Calculated properties

| compound | system | method | remark | E − EV of amorphous Si3N4 for the vertical +2 → +3 transition [eV] | ionic relaxation energy in charge state +3 after a vertical transition from charge state +2 [eV] | mass-weighted displacement ΔQ between charge states +3 and +2 [amu^½ Å] |
|---|---|---|---|---|---|---|
| B_i near the SiO2/Si3N4 interface | 1.1 Å into the amorphous Si3N4 from interface 2, bonded to 1 N + 2 O at charge +3, bonded to 1 N + 1 O + 1 Si at charge -1 | hybrid DFT (HSE06) | one site in one model; a metastable level; includes a wider rearrangement of the stack; its rebonding leaves an atom further out short of a bond; the defect moves or rebonds away from this site; this method missed its lab check; includes rebonding | -0.56 | 2.38 | 19.3 |